Calculated properties

NiBi2 [P-3m1], (0001) surface | PET-MAD, on a structure that it relaxed and DFT didn't | adsorption energy of atomic hydrogen with the structure optimized and evaluated by a machine-learning potential: 0.19 eV | ΔE<sub>ads</sub> of CO (ML potential for both geometry optimisation and energy): -0.46 eV | ΔE_H* − ΔE_CO* (ML potential, structure optimized with the same potential): 0.65 eV
Ni3RhAs2 [P4mm], (111) surface | learned potential, on a structure that it relaxed and DFT didn't | adsorption energy of atomic hydrogen with the structure optimized and evaluated by a machine-learning potential: -0.50 eV | ΔE<sub>ads</sub> of CH<sub>3</sub> (ML potential for both geometry optimisation and energy): 0.65 eV | ΔE_H* − ΔE_CH<sub>3</sub>* (ML potential, structure optimized with the same potential): -1.15 eV
Ru2RhP2 [P-3m1], (0001) surface | PET-MAD, on a structure that it relaxed and DFT didn't | adsorption energy of atomic hydrogen with the structure optimized and evaluated by a machine-learning potential: -0.04 eV | adsorption energy of atomic sulfur with the structure optimized and evaluated by a machine-learning potential: -0.97 eV | difference in adsorption energies E<sub>ad</sub>(H) − E<sub>ad</sub>(S) predicted by an ML potential on its own relaxed structures: 0.93 eV
RhIrAs [F-43m], (210) surface plane | learned potential, on a structure that it relaxed and DFT didn't | adsorption energy of atomic hydrogen with the structure optimized and evaluated by a machine-learning potential: -0.76 eV | ΔE<sub>ads</sub> of CH<sub>3</sub> (ML potential for both geometry optimisation and energy): 0.10 eV | ΔE_H* − ΔE_CH<sub>3</sub>* (ML potential, structure optimized with the same potential): -0.85 eV
MgCu4In [F-43m], (100) surface | learned potential, on a structure that it relaxed and DFT didn't | adsorption energy of atomic hydrogen with the structure optimized and evaluated by a machine-learning potential: -0.22 eV | ΔE<sub>ads</sub> of CH<sub>3</sub> (ML potential for both geometry optimisation and energy): 0.73 eV | ΔE_H* − ΔE_CH<sub>3</sub>* (ML potential, structure optimized with the same potential): -0.95 eV
Re<sub>2</sub>Os<sub>2</sub>Ir [R-3m], (0001) surface plane | PET-MAD, on a structure that it relaxed and DFT didn't | adsorption energy of atomic hydrogen with the structure optimized and evaluated by a machine-learning potential: -0.48 eV | adsorption energy of atomic nitrogen with the structure optimized and evaluated by a machine-learning potential: -0.79 eV | difference in adsorption energies E<sub>ad</sub>(H) − E<sub>ad</sub>(N) predicted by an ML potential on its own relaxed structures: 0.30 eV
Y<sub>3</sub>Ni<sub>2</sub>B<sub>2</sub>N<sub>3</sub> [I4/mmm], (001) surface plane | learned potential, on a structure that it relaxed and DFT didn't | adsorption energy of atomic hydrogen with the structure optimized and evaluated by a machine-learning potential: -0.07 eV | ΔE<sub>ads</sub> of CH<sub>3</sub> (ML potential for both geometry optimisation and energy): 1.06 eV | ΔE_H* − ΔE_CH<sub>3</sub>* (ML potential, structure optimized with the same potential): -1.13 eV
TiNiGe [Pnma], (210) surface plane | learned potential, on a structure that it relaxed and DFT didn't | adsorption energy of atomic hydrogen with the structure optimized and evaluated by a machine-learning potential: -0.88 eV | ΔE<sub>ads</sub> of CO (ML potential for both geometry optimisation and energy): -1.62 eV | ΔE_H* − ΔE_CO* (ML potential, structure optimized with the same potential): 0.74 eV
HfSiAs [P4/nmm], (001) surface plane | learned potential, on a structure that it relaxed and DFT didn't | adsorption energy of atomic hydrogen with the structure optimized and evaluated by a machine-learning potential: -0.32 eV | ΔE<sub>ads</sub> of OH (ML potential for both geometry optimisation and energy): 0.21 eV | ΔE_H* − ΔE_OH* (ML potential, structure optimized with the same potential): -0.53 eV
ErNiBi [F-43m], (100) surface plane | learned potential, on a structure that it relaxed and DFT didn't | adsorption energy of atomic hydrogen with the structure optimized and evaluated by a machine-learning potential: -0.36 eV | ΔE<sub>ads</sub> of CH<sub>3</sub> (ML potential for both geometry optimisation and energy): 0.22 eV | ΔE_H* − ΔE_CH<sub>3</sub>* (ML potential, structure optimized with the same potential): -0.58 eV
ZrAsP [Pnma], (210) surface plane | learned potential, on a structure that it relaxed and DFT didn't | adsorption energy of atomic hydrogen with the structure optimized and evaluated by a machine-learning potential: -0.05 eV | ΔE<sub>ads</sub> of OH (ML potential for both geometry optimisation and energy): -1.31 eV | ΔE_H* − ΔE_OH* (ML potential, structure optimized with the same potential): 1.26 eV
Os<sub>2</sub>Ir<sub>2</sub>Pt [R-3m], (0001) surface plane | PET-MAD, on a structure that it relaxed and DFT didn't | adsorption energy of atomic hydrogen with the structure optimized and evaluated by a machine-learning potential: -0.61 eV | adsorption energy of atomic nitrogen with the structure optimized and evaluated by a machine-learning potential: -1.15 eV | difference in adsorption energies E<sub>ad</sub>(H) − E<sub>ad</sub>(N) predicted by an ML potential on its own relaxed structures: 0.53 eV
nickeline (NiAs), (10-10) surface plane | PET-MAD, on a structure that it relaxed and DFT didn't | adsorption energy of atomic hydrogen with the structure optimized and evaluated by a machine-learning potential: -0.02 eV | ΔE<sub>ads</sub> of CH<sub>3</sub> (ML potential for both geometry optimisation and energy): 0.25 eV | ΔE_H* − ΔE_CH<sub>3</sub>* (ML potential, structure optimized with the same potential): -0.28 eV
LaPtSi [I4<sub>1</sub>md], (112) surface plane | learned potential, on a structure that it relaxed and DFT didn't | adsorption energy of atomic hydrogen with the structure optimized and evaluated by a machine-learning potential: -0.55 eV | ΔE<sub>ads</sub> of CH<sub>3</sub> (ML potential for both geometry optimisation and energy): 0.04 eV | ΔE_H* − ΔE_CH<sub>3</sub>* (ML potential, structure optimized with the same potential): -0.59 eV
NdNiSb [P6<sub>3</sub>/mmc], (10-12) surface plane | PET-MAD, on a structure that it relaxed and DFT didn't | adsorption energy of atomic hydrogen with the structure optimized and evaluated by a machine-learning potential: -0.93 eV | adsorption energy of atomic carbon with the structure optimized and evaluated by a machine-learning potential: 1.95 eV | ΔE<sub>ads</sub> of CH<sub>3</sub> (ML potential for both geometry optimisation and energy): -0.24 eV
ScPt<sub>3</sub>B [Cmm2], (001) surface plane | PET-MAD, on a structure that it relaxed and DFT didn't | adsorption energy of atomic hydrogen with the structure optimized and evaluated by a machine-learning potential: -0.53 eV | ΔE<sub>ads</sub> of CH<sub>3</sub> (ML potential for both geometry optimisation and energy): 0.27 eV | ΔE_H* − ΔE_CH<sub>3</sub>* (ML potential, structure optimized with the same potential): -0.80 eV
Heusler Cu<sub>2</sub>MnIn, (210) surface plane | learned potential, on a structure that it relaxed and DFT didn't | adsorption energy of atomic hydrogen with the structure optimized and evaluated by a machine-learning potential: -0.35 eV
MnP-type RuP, (011) surface plane | learned potential, on a structure that it relaxed and DFT didn't | adsorption energy of atomic hydrogen with the structure optimized and evaluated by a machine-learning potential: -0.33 eV | ΔE<sub>ads</sub> of CH<sub>3</sub> (ML potential for both geometry optimisation and energy): -0.06 eV | ΔE_H* − ΔE_CH<sub>3</sub>* (ML potential, structure optimized with the same potential): -0.27 eV
Pd<sub>6</sub>SiTe<sub>2</sub> [P-62m], (10-10) surface plane | PET-MAD, on a structure that it relaxed and DFT didn't | adsorption energy of atomic hydrogen with the structure optimized and evaluated by a machine-learning potential: -0.21 eV | adsorption energy of atomic sulfur with the structure optimized and evaluated by a machine-learning potential: -0.74 eV | difference in adsorption energies E<sub>ad</sub>(H) − E<sub>ad</sub>(S) predicted by an ML potential on its own relaxed structures: 0.54 eV
Hf<sub>2</sub>S [P6<sub>3</sub>/mmc], (0001) surface plane | PET-MAD, on a structure that it relaxed and DFT didn't | adsorption energy of atomic hydrogen with the structure optimized and evaluated by a machine-learning potential: -1.14 eV
Y<sub>3</sub>Cu<sub>4</sub>Sn<sub>4</sub> [Immm], (110) surface plane | PET-MAD, on a structure that it relaxed and DFT didn't | adsorption energy of atomic hydrogen with the structure optimized and evaluated by a machine-learning potential: -0.07 eV
NbSiAs [P4/nmm], (001) surface | learned potential, on a structure that it relaxed and DFT didn't | adsorption energy of atomic hydrogen with the structure optimized and evaluated by a machine-learning potential: 0.03 eV | ΔE<sub>ads</sub> of CH<sub>3</sub> (ML potential for both geometry optimisation and energy): 0.40 eV | ΔE_H* − ΔE_CH<sub>3</sub>* (ML potential, structure optimized with the same potential): -0.37 eV
MoIrPd [P-3m1], (0001) surface plane | PET-MAD, on a structure that it relaxed and DFT didn't | adsorption energy of atomic hydrogen with the structure optimized and evaluated by a machine-learning potential: -0.17 eV | ΔE<sub>ads</sub> of CO (ML potential for both geometry optimisation and energy): -1.17 eV | ΔE_H* − ΔE_CO* (ML potential, structure optimized with the same potential): 1.00 eV
Mg<sub>3</sub>Hf<sub>2</sub>Pd<sub>3</sub> [P4mm], (001) surface plane | PET-MAD, on a structure that it relaxed and DFT didn't | adsorption energy of atomic hydrogen with the structure optimized and evaluated by a machine-learning potential: -0.12 eV | ΔE<sub>ads</sub> of CO (ML potential for both geometry optimisation and energy): -0.95 eV | ΔE_H* − ΔE_CO* (ML potential, structure optimized with the same potential): 0.84 eV
ErPtIn [P-62m], (11-21) surface plane | learned potential, on a structure that it relaxed and DFT didn't | adsorption energy of atomic hydrogen with the structure optimized and evaluated by a machine-learning potential: -0.52 eV | ΔE<sub>ads</sub> of CH<sub>3</sub> (ML potential for both geometry optimisation and energy): 0.33 eV | ΔE_H* − ΔE_CH<sub>3</sub>* (ML potential, structure optimized with the same potential): -0.85 eV
HfSiS [P4/nmm], (001) surface plane | PET-MAD, on a structure that it relaxed and DFT didn't | adsorption energy of atomic hydrogen with the structure optimized and evaluated by a machine-learning potential: 0.83 eV
NdNiIn [P-62m], (11-21) surface plane | learned potential, on a structure that it relaxed and DFT didn't | adsorption energy of atomic hydrogen with the structure optimized and evaluated by a machine-learning potential: -0.74 eV | adsorption energy of atomic nitrogen with the structure optimized and evaluated by a machine-learning potential: -1.33 eV | difference in adsorption energies E<sub>ad</sub>(H) − E<sub>ad</sub>(N) predicted by an ML potential on its own relaxed structures: 0.60 eV
Ti5Te2S2 [C2/m], (10-1) surface | learned potential, on a structure that it relaxed and DFT didn't | adsorption energy of atomic hydrogen with the structure optimized and evaluated by a machine-learning potential: 0.11 eV | adsorption energy of atomic sulfur with the structure optimized and evaluated by a machine-learning potential: -1.36 eV | difference in adsorption energies E<sub>ad</sub>(H) − E<sub>ad</sub>(S) predicted by an ML potential on its own relaxed structures: 1.47 eV
IrGe [Pnma], (011) surface plane | learned potential, on a structure that it relaxed and DFT didn't | adsorption energy of atomic hydrogen with the structure optimized and evaluated by a machine-learning potential: -0.49 eV | adsorption energy of atomic oxygen with the structure optimized and evaluated by a machine-learning potential: 1.42 eV | difference in adsorption energies E<sub>ad</sub>(H) − E<sub>ad</sub>(O) predicted by an ML potential on its own relaxed structures: -1.91 eV
NiAs-type NiBi, (10-10) surface plane | learned potential, on a structure that it relaxed and DFT didn't | adsorption energy of atomic hydrogen with the structure optimized and evaluated by a machine-learning potential: -0.33 eV | adsorption energy of atomic oxygen with the structure optimized and evaluated by a machine-learning potential: 1.21 eV | difference in adsorption energies E<sub>ad</sub>(H) − E<sub>ad</sub>(O) predicted by an ML potential on its own relaxed structures: -1.54 eV
Hf<sub>2</sub>NbN<sub>3</sub> [P-3m1], (01-12) surface plane | PET-MAD, on a structure that it relaxed and DFT didn't | adsorption energy of atomic hydrogen with the structure optimized and evaluated by a machine-learning potential: -0.24 eV
TbCuSb<sub>2</sub> [P4/nmm], (001) surface plane | learned potential, on a structure that it relaxed and DFT didn't | adsorption energy of atomic hydrogen with the structure optimized and evaluated by a machine-learning potential: 0.13 eV | ΔE<sub>ads</sub> of CH<sub>3</sub> (ML potential for both geometry optimisation and energy): 0.47 eV | ΔE_H* − ΔE_CH<sub>3</sub>* (ML potential, structure optimized with the same potential): -0.34 eV